Computed values

Task: estimate the PBEsol on r2SCAN geometries result for Be in solid solution in TaSi₂ (tantalum disilicide) (P6₂22) (Δμi ≤ 0 and vacancy E_f ≥ 0 as the only bounds on the rich limits, no limits from other compounds) (remark: the same calculation in r2SCAN missed its lab check).
Answer: equilibrium activation energy Q for diffusion via Si vacancies in the Ta-rich limit, measured from its lowest-energy site 2.43 eV and equilibrium activation energy for diffusion by the Si vacancy mechanism, relative to its most stable site (Si-rich limit) 3.30 eV

Task: estimate the PBEsol on r2SCAN geometries result for K in solid solution in IrSi (iridium monosilicide) (Pnma) (Δμi ≤ 0 and vacancy E_f ≥ 0 as the only bounds on the rich limits, no limits from other compounds) (remark: the same calculation in r2SCAN missed its lab check; may not be converged with the cell's size; this route is in doubt).
Answer: equilibrium activation energy Q for diffusion via Si vacancies in the Ir-rich limit, measured from its lowest-energy site 2.56 eV and equilibrium activation energy for diffusion by the Si vacancy mechanism, relative to its most stable site (Si-rich limit) 6.25 eV